Computed values

DFT-r2SCAN gives Bi2NiCu2Ag3 [R3m] a D(E) averaged from about 0.2 eV below to about 0.2 eV above EF of 0.307 states/eV per atom.
GW (G₀W₀@PBEsol) gives GaRhLi2 [F-43m] a D(E) averaged from about 0.2 eV below to about 0.2 eV above EF of 0.339 states/eV per atom and an average band velocity magnitude at EF of 7.568 10⁵ m/s.
TM predicts that MnPtFe6 [P-6m2] has a D(E) averaged from about 0.2 eV below to about 0.2 eV above EF of 1.116 states/eV per atom, a spin polarization P close to the Fermi level of -70.20 % and a maximum local spin moment of 3.420 μ_B.
DFT (LDA) predicts that Zr3Pd4In2 [P-3m1] (at 3 GPa) has a D(E) averaged from about 0.2 eV below to about 0.2 eV above EF of 0.542 states/eV per atom.
DFT-HSE06 predicts that AlPd3 [Pm-3m] has a D(E) averaged from about 0.2 eV below to about 0.2 eV above EF of 0.488 states/eV per atom and an average band velocity magnitude at EF of 5.554 10⁵ m/s.
DFT-r2SCAN gives Bi2FeY6 [P-62m] (cell parameters taken from Y6FeSb2) a D(E) averaged from about 0.2 eV below to about 0.2 eV above EF of 0.871 states/eV per atom, a spin polarization P close to the Fermi level of -13.83 %, a maximum local spin moment of 2.767 μ_B and an orbital magnetic moment μL of the most magnetic species of 0.038 μ_B.
DFT-r2SCAN gives Al3Ga2PdZn3 [P-62m] (remark: doubtful) a D(E) averaged from about 0.2 eV below to about 0.2 eV above EF of 0.306 states/eV per atom.
DFT-PBEsol predicts that Ir6Ru2Cr [C2/m] has a D(E) averaged from about 0.2 eV below to about 0.2 eV above EF of 0.897 states/eV per atom, a shear modulus (VRH average) of 199.1 GPa, an isotropic Young's modulus in the Voigt–Reuss–Hill (VRH) scheme of 505.6 GPa, a ν (Hill average) of 0.269, a speed of sound (longitudinal, polycrystalline) of 5.753 km/s and a S-wave velocity of the polycrystalline material of 3.233 km/s.
LDA (VWN) gives SnTe2 [P6_3mc] (under biaxial strain of -3% in the (0001) plane, other dimensions fixed) (remark: doubtful) a D(E) averaged from about 0.2 eV below to about 0.2 eV above EF of 0.513 states/eV per atom.
DFT-PBEsol gives Ta3Rh5 [Cmmm] a D(E) averaged from about 0.2 eV below to about 0.2 eV above EF of 0.843 states/eV per atom.
vdW-DF-cx predicts that VPtS2Se2 [Pm] (on the lattice of TaPtS2Se2) has a D(E) averaged from about 0.2 eV below to about 0.2 eV above EF of 0.401 states/eV per atom, a spin polarization P close to the Fermi level of 72.65 % and a maximum local spin moment of 1.083 μ_B.
AM05 gives Nb2TaSi3Ge3 [C2] a D(E) averaged from about 0.2 eV below to about 0.2 eV above EF of 0.393 states/eV per atom.
WC gives Fe6GaGe [P-6m2] (-3% biaxial strain in the (0001) plane) a D(E) averaged from about 0.2 eV below to about 0.2 eV above EF of 0.675 states/eV per atom, a spin polarization P close to the Fermi level of -9.20 %, a maximum local spin moment of 2.141 μ_B, a strain energy Es of 28.94 meV per atom and an average in-plane stress (tensile positive) of -13.94 GPa.
DFT-r2SCAN gives CaTeSe2 [P4mm] (on the lattice of BaTeSe2) (remark: doubtful: the k-mesh, or the interpolation on it, may be too coarse) a D(E) averaged from about 0.2 eV below to about 0.2 eV above EF of 0.007 states/eV per atom.
SOGGA predicts that OsHf2Si2 [C2/m] has a D(E) averaged from about 0.2 eV below to about 0.2 eV above EF of 0.382 states/eV per atom.
WC gives TaMo2 [Fd-3m] a D(E) averaged from about 0.2 eV below to about 0.2 eV above EF of 1.071 states/eV per atom.
DFT-PBEsol predicts that Sn6AgNi2 [C2/m] has a D(E) averaged from about 0.2 eV below to about 0.2 eV above EF of 0.428 states/eV per atom.
LAK gives NbCd3 [Pm-3m] a D(E) averaged from about 0.2 eV below to about 0.2 eV above EF of 0.463 states/eV per atom and an average band velocity magnitude at EF of 4.549 10⁵ m/s.
DFT (LDA) gives Cu6IrNi [P4/mmm] (-1% (001) biaxial strain) a D(E) averaged from about 0.2 eV below to about 0.2 eV above EF of 0.744 states/eV per atom.
DFT-HSE06 predicts that PdSe [R-3m] has a D(E) averaged from about 0.2 eV below to about 0.2 eV above EF of 0.433 states/eV per atom and an average band velocity magnitude at EF of 7.979 10⁵ m/s.
AM05 predicts that beta-WB [Cmcm] (uniaxial strain ∥ [010]: +0.8%) has a D(E) averaged from about 0.2 eV below to about 0.2 eV above EF of 0.406 states/eV per atom and an average band velocity magnitude at EF of 6.541 10⁵ m/s.
BEEF-vdW predicts that fluorite-type Al2Pt [Fm-3m] (uniaxial strain ∥ [111]: +1%) has a D(E) averaged from about 0.2 eV below to about 0.2 eV above EF of 0.401 states/eV per atom, an average band velocity magnitude at EF of 9.895 10⁵ m/s, a strain energy Es of 0.831 meV per atom and an axial stress under uniaxial loading (tensile positive) of 1.322 GPa.
DFT-r2SCAN predicts that GaInLu4N2 [P-6m2] (cell parameters taken from Y4InGaN2) has a D(E) averaged from about 0.2 eV below to about 0.2 eV above EF of 0.468 states/eV per atom, a shear modulus (VRH average) of 52.59 GPa, an isotropic Young's modulus in the Voigt–Reuss–Hill (VRH) scheme of 125.6 GPa, an elastic stiffness c11 of 138.5 GPa, an elastic stiffness c12 of 34.49 GPa and an elastic stiffness c13 of 34.04 GPa.
DFT-PBEsol gives WNb2Hf2C5 [R3m] (+0.8% (0001) biaxial strain) a D(E) averaged from about 0.2 eV below to about 0.2 eV above EF of 0.269 states/eV per atom, a strain energy Es of 2.754 meV per atom and an average in-plane stress (tensile positive) of 4.715 GPa.